Computed values

Q: What does optB88-vdW//rev-vdW-DF2 give for c-[CCCH(O)CHCH]* → CHCHCCCHO* on Mo(321) (remark: not checked against measurements)?
A: The reaction energy (each species adsorbed separately) is -0.40 eV.

Task: estimate the RPBE result for Mo substituting for Sc at the Σ5 (210)[001] symmetric tilt grain boundary in L12 Al3Sc (one solute atom per 1.12 nm²) (remark: not checked against measurements).
Answer: Rice-Wang change in the work of separation per solute atom (negative if embrittling) (solute at its most stable site on either fracture surface) -0.19 eV

Q: What does HSE06 on r2SCAN geometries give for an extra Cu atom in densified amorphous SiO2 (0 charge state, average over supercells) (remark: not checked against measurements; the glass is a bond-switching model)?
A: The barrier to migrate 10 Å from its lowest site is 0.92 eV.

Q: What does r2SCAN+rVV10//rev-vdW-DF2 give for CH3NC(CH3)(O)NCH3* decomposition to Me-amd* and O* over Cu(111) (Me-amd: N,N'-dimethylacetamidinate) (remark: the same calculation in rev-vdW-DF2 missed its lab check)?
A: The activation barrier from the adsorbed reactant is 0.14 eV.

Q: What does LAK on r2SCAN geometries give for an O atom (bonded to 3 In and 1 Zn; 3.60 Å from the defect) at interstitial H (charge +1; as a hydroxyl; nearest metals Ga at 2.3 Å, Zn at 2.5 Å, Zn at 2.5 Å, In at 2.6 Å and Zn at 2.7 Å) in InGaZnO4 in the amorphous phase (remark: such values missed their lab check; a learned potential made the glass)?
A: The quadrupole coupling C_Q of ¹⁷O is 1.87 MHz.

Task: estimate the ωB97M(2)//PBE0-D3(BJ) result for the gas-phase reaction TaF5 + SiH4 → TaHF4 + SiH3F (remark: not checked against measurements).
Answer: activation enthalpy at 298 K (one step, from separated reactants) 69.4 kJ/mol

Task: estimate the DFT (PBEsol) result for Pt on Ti's site in TiSi2 [Fddd] (with a the shortest axis and c the longest) (remark: not checked against measurements).
Answer: formation energy relative to that of Pt's most stable site (extreme Ti-rich limit, where a native defect costs no energy) 1.34 eV, formation energy relative to that of Pt's most stable site (extreme Si-rich limit, where a native defect costs no energy) 0.00 eV and formation energy relative to that of Pt's most stable site (chemical potentials midway between their two extremes) 0.00 eV

Task: estimate the ωB97M(2)//PBE0-D3(BJ) result for the gas-phase reaction SiMe3(CF3) → SiMe2(CF3) + Me.
Answer: bond dissociation enthalpy at 298 K 399.6 kJ/mol

Task: estimate the rev-vdW-DF2 with HSE06 band edges result for a B-for-Ba substitution in tetragonal BTO (using elemental reference phases for the atomic chemical potentials) (remark: the perfect host is probably unstable at 0 K; not checked against measurements).
Answer: formation energy with Fermi level in mid gap 2.95 eV and most stable charge with Fermi level in mid gap 1 e

Task: estimate the DFT (r2SCAN) result for interstitial Si in cubic perovskite STO.
Answer: distance from the Si atom to its nearest neighbour, O (charge +4) 1.60 Å

Q: What does ωB97M-V/SMD//B3LYP-D4 give for the cleavage of the Si–Si bond in the Si cluster model SiF3-SiH3 by aqueous HF2⁻ (associative pathway, 3 additional explicit waters, etchant concentration 1 mol/L) (remark: this method missed its lab check)?
A: The electronic energy of the reactant complex relative to the separated reactants is -37.2 kJ/mol, the electronic energy of the first transition state relative to the separated reactants (Si-F forms) is -39.9 kJ/mol, the electronic energy of the first intermediate relative to the separated reactants (adduct) is -79.6 kJ/mol, the electronic energy of the second transition state relative to the separated reactants (Si-F forms and H transfer) is -63.6 kJ/mol, the electronic energy of the second intermediate relative to the separated reactants (adduct) is -84.3 kJ/mol and the electronic energy of the third transition state relative to the separated reactants (Si-Si breaks and H transfer) is -22.8 kJ/mol.

Task: estimate the ωB97M-V//r2SCAN+rVV10 result for the reaction Zr* + F* + Ga(NMe2)3(g) → Zr(NMe2)* + GaF(NMe2)2(g) at a top Zr atom (originally bonded to already come out onto the surface, 6.4 Å from its site, and has 6 F) on fluorinated m-ZrO2(-111) with 18.0 F/nm² (surface: rebuilt, cell area: 1.33 nm²) (remark: not checked against measurements; includes a rearrangement of the surface; the surface has many rebuilt forms, and lower ones may exist; the surface is metastable, as it has a lower form).
Answer: reaction energy of the ligand's uptake -0.01 eV

Q: What does RPBE//rev-vdW-DF2 give for the reaction ZrCl4* + Si* → ZrCl3* + SiCl* on Si-terminated ZrSi2(021) (axes c < a < b)?
A: The activation barrier from the separately adsorbed reactants is 0.57 eV.

Task: estimate the r2SCAN+rVV10 result for Hf0.5Zr0.5O2:Sc (Pca2₁, 12.5% cation-site substitution, 3.12% of O sites vacant for charge balance) (zero stress, single Hf14Zr14Sc4O62 SQS, single domain, axis 1 ∥ long axis, axis 3 ∥ P (fluorite reference)) (remark: not checked against measurements).
Answer: piezoelectric constant e31 1.52 C/m², piezoelectric constant e32 -1.46 C/m², piezoelectric constant e15 0.14 C/m² and piezoelectric constant e24 0.90 C/m²

Q: What does PBE0-D3(BJ)//ωB97X-D3(BJ) give for the MoO2F + Cl⁻ channel of DEA to gaseous MoO2FCl (remark: not checked against measurements)?
A: The thermochemical threshold energy at 0 K is 0.73 eV.

Q: What does r2SCAN ΔSCF on r2SCAN+rVV10 geometries give for a Cl atom (in Cl5Si2; bonded to Si; one of 2 alike) of reacted Si2Cl6 (split into Cl5Si2 (on Al and O) and Cl (on Al)) on bare α-Al2O3(0001) (coverage 0.73 per nm²) (remark: its lab check passed, but had no case like this; other products may be lower)?
A: The core-level Cl 2p3/2 binding energy (from the vacuum level of the adsorbate-free surface, calibrated to one measured line) is 204.50 eV.

Task: estimate the DFT (r2SCAN) result for a N-on-Si antisite defect in β-silicon nitride (charge 0, C1 symmetry, local vibrational mode: the 2nd highest of 3 found about its light atoms, in a phonon gap) (remark: its lab check passed, but had no case like this; further local modes may be missing).
Answer: isotope shift of the harmonic wavenumber (¹⁵N in place of ¹⁴N at the defect's N) -3.9 cm-1 and isotope shift of the harmonic wavenumber (¹⁵N in place of ¹⁴N at an N 1.46 Å from the defect's N) -10.1 cm-1

Q: What does DFT (PBEsol) give for P42/nmc-phase Hf0.5Zr0.5O2 whose cation sites are 6.25% Mg and whose O sites are 3.12% vacant, the vacancies compensating the dopant (cell and ions relaxed to zero stress, single Hf15Zr15Mg2O62 SQS cell) (remark: the same calculation in r2SCAN+rVV10 missed its lab check; the tetragonal cell is distorted, and is tetragonal only on average)?
A: The mean static permittivity (at fixed strain) is 43.7, the lowest principal static permittivity (at fixed strain) is 21.8, the middle principal static permittivity (at fixed strain) is 40.3 and the highest principal static permittivity (at fixed strain) is 69.0.

Q: What does transition-state theory on rev-vdW-DF2//r2SCAN+rVV10 give for the reaction MoOF4 → MoOF3* + F* at a full inhibitor layer of butanethiol (bound by BuSH → C4H9S* + ½ H2; 5.6 per nm²), less one molecule per cell, on bare TiN(100) (1.78 nm² cell, gas at 10 Pa) (remark: not checked against measurements; from a constrained structure, not a true saddle; the adsorbed precursor is ionized, so this holds only at about one per cell; the inhibitors move aside, over an unknown barrier; the product can fall back, so it assumes a further step that takes 1 s; the reference layer relaxed to a lower form; the top may be a constrained point on the way into the layer; with estimated vibrations)?
A: The log10 of the net rate per site in s⁻¹, ignoring competing reactions (250 °C) is 0.9, the log10 of the net rate per site in s⁻¹, ignoring competing reactions (400 °C) is -2.5 and the log10 of the net rate per site in s⁻¹, ignoring competing reactions (550 °C) is -4.6.

Task: estimate the LAK on r2SCAN geometries result for an O atom (bonded to 2 In and 2 Zn; 2.73 Å from the defect) at an O vacancy holding two H (charge +2; as one H on metal and a hydroxyl; the missing O was bonded to 1 In, 1 Ga and 2 Zn; nearest metals In at 2.0 Å, Zn at 2.2 Å, Zn at 2.4 Å, Ga at 2.6 Å and Zn at 3.5 Å) in non-crystalline In–Ga–Zn oxide with [In]:[Ga]:[Zn] = 1:1:2 (remark: such values missed their lab check; a learned potential made the glass; includes a lasting rearrangement of the glass).
Answer: quadrupole coupling C_Q of ¹⁷O -1.61 MHz

Task: estimate the ωB97M-V/SMD//B3LYP-D4 with 12 explicit outer waters result for the formation of [Fe(NO3)(H2O)5]⁺ from [Fe(H2O)6]²⁺ and NO3⁻ with release of H2O in aqueous solution (ligand, in any protonation state: nitrate) (remark: this method missed its lab check; the method's mean absolute error on like measurements is 1.8 log units).
Answer: log10 of the binding constant at 25 °C -1.1 and standard Gibbs energy of reaction at 25 °C 6.5 kJ/mol

Q: What does ωB97X-D3(BJ) give for the pre-reaction complex of the gas-phase insertion RhCl(CO)2 + SiCl2 → Rh(SiCl3)(CO)2 (spin singlet)?
A: The entropy at 298 K and 1 bar relative to the separated reactants is -181.6 J/(mol K), the Rh-Cl distance (additional bond between the two reactants) is 2.39 Å, the Rh-Cl Mayer bond order (additional bond between the two reactants) is 0.47 and the total Hirshfeld charge on the first reactant's atoms is 0.12 e.

Q: What does r2SCAN+rVV10 give for an isolated Mo adatom on Ta(110) whose top layer contains Sb at a fraction of 1/4 (remark: the added element's arrangement is assumed)?
A: The distance to the nearest Ta atom (at the easiest hop's saddle) is 2.30 Å, the height above the clean surface's outermost atom (at the easiest hop's saddle) is 1.27 Å, the Bader charge (at the easiest hop's saddle) is -0.20 e and the magnitude of its Hirshfeld spin moment (at the easiest hop's saddle) is 0.25 μB.

Q: What does HISS + transition-state theory with a kT/h prefactor give for an S vacancy near the interface of amorphous HfO2 on single-layer MoS2 (1.5 Å into the monolayer MoS2 from interface 1, total charge +1, reaction: H in the S vacancy → the vacancy + H on a nearby anion) (remark: one path at one site in one model; not checked against measurements)?
A: The log10 of the zero-point-corrected forward rate per second (at 125 °C) is -7.1 and the log10 of the zero-point-corrected forward rate per second (at 400 °C) is 1.3.

Task: estimate the rev-vdW-DF2//r2SCAN+rVV10 result for the SiCl4/α-MoO3(010) adsorption system, bare surface (molecularly adsorbed at 0.77 per nm²) (remark: not checked against measurements).
Answer: adsorption energy (negative if bound) -0.26 eV

Q: What does DFT (r2SCAN) give for one H substituting for O in amorphous In-Ga-Zn oxide (In:Ga:Zn = 3:1:2) (defect charge +1, H bridging Zn and In at 1.80 and 1.90 Å respectively, H to nearest O 2.68 Å) (remark: a learned potential made the glass; this method's wavenumbers just missed their lab check)?
A: The highest harmonic wavenumber of H is 1409 cm-1 and the Bader charge of H is -0.45 e.

Q: What does HSE06-D3(BJ)//r2SCAN+rVV10 give for the etch step (*Si)3SiF + F2(g) → (*Si)2SiF2 + *SiF (F2 breaking the Si-Si back bond) on H-terminated Si(111) with one H per top-layer Si atom (periodic surface cell, 1.15 nm² in area) (remark: not checked against measurements)?
A: The reaction energy (from the separated reactants to the product) is -6.61 eV.

Q: What does r2SCAN+rVV10 give for P21/c HfO2 with 18.8% of the cations replaced by In, charge-balanced by O vacancies at 4.69% site concentration (cell and ions relaxed to zero stress, single Hf26In6O61 SQS cell)?
A: The mean Born effective charge of In is 3.48 e, the mean Born effective charge of Hf is 5.03 e and the mean Born effective charge of O is -2.49 e.

Q: What does PBE0-D3(BJ)//ωB97X-D3(BJ) give for the gas-phase dissociative ionization e⁻ + HfCl(OH)2 → HfCl(OH) + OH⁺ + 2 e⁻ (remark: not checked against measurements; the spin-orbit correction may lower a closed shell slightly too much)?
A: The thermochemical threshold energy at 0 K is 18.58 eV.

Q: What does transition-state theory on HSE06-D3(BJ)//r2SCAN+rVV10 give for the reaction Cl* + H* → HCl(g) (recombinative desorption) at neighbouring atoms of two dimers in one row (Si-Cl and Si-H) on H-passivated Si(001)-2×1, except at the reaction site, with a single subsurface C atom just below that site (slab model with a 2.36 nm² lateral cell) (remark: r2SCAN+rVV10 missed its lab check on barriers; the products lie above the transition state; the saddle may be that of another motion)?
A: The log10 of the rate constant of crossing the barrier in s⁻¹ (400 °C) is -9.1, the log10 of the rate constant of crossing the barrier in s⁻¹ (600 °C) is -3.8, the log10 of the rate constant of crossing the barrier in s⁻¹ (800 °C) is -0.6 and the log10 of the rate constant of crossing the barrier in s⁻¹ (1000 °C) is 1.7.

Q: What does DFT (r2SCAN) give for a Zn atom (bonded to 4 O and 1 H; to 4 O without the defect; 2.17 Å from the defect) at interstitial H (charge -1; as H on metal; nearest metals Zn at 1.7 Å, Zn at 1.8 Å, Zn at 2.2 Å, Zn at 2.7 Å and Zn at 2.9 Å) in amorphous In-Ga-Zn oxide (In:Ga:Zn = 1:1:4) (remark: such values missed their lab check; a learned potential made the glass; usually not the lowest form at this charge)?
A: The quadrupole coupling C_Q of ⁶⁷Zn is 16.5 MHz and the field-gradient asymmetry η is 0.65.

Q: What does ωB97M-V//r2SCAN+rVV10 with a CCSD(T) cluster correction give for the etch step (*O)3SiF + H2O(g) → (*O)2SiF(OH) + *OH (H2O breaking the Si-O back bond) on α-cristobalite SiO2(101) with 4.9 Q3 silanols per nm² (periodic surface cell, 1.63 nm² in area) (remark: not checked against measurements)?
A: The adsorption energy before reaction (negative if bound) is -0.63 eV and the reaction energy (from the separated reactants to the product) is 0.52 eV.